Within r2SCAN, Si_i in tetragonal Ti2N [P42/mnm, tetragonal] (remark: not checked against measurements; a lower, disordered structure isn't counted; it pushes an atom of N off its site) is found to have an E_sol(Si) vs. bulk Si of 3.05 eV.
an extra Rh atom in amorphous HfO2 (charge +2, Fermi level at mid-gap, mean over cells' lowest sites) was studied in r2SCAN (remark: not checked against measurements; a learned potential made the glass; the glass settled further in some cells), where its incorporation energy with respect to bulk Rh equals 2.65 eV and its solution energy relative to a free Rh atom equals -2.76 eV.
Within optB86b-vdW on r2SCAN geometries, Cu_Ti in cubic TiC [Fm-3m, cubic] (remark: not checked against measurements) is found to have a heat of solution of copper (references: bulk Cu and bulk Ti) of 6.38 eV.
One Cl2 molecule in densified vitreous SiO2 (most stable site in a single supercell, center 2.48 Å from the nearest unperturbed host atom, shortest guest–host distance d(Cl–O) = 2.78 Å) was studied in r2SCAN+rVV10 (remark: not checked against measurements; the glass is a bond-switching model; for the intact gas, which may also react with the glass), where its E(host + dissolved gas) − E(host) − E(free gas) equals 0.22 eV and its zero-point correction to the dissolution energy equals 0.04 eV.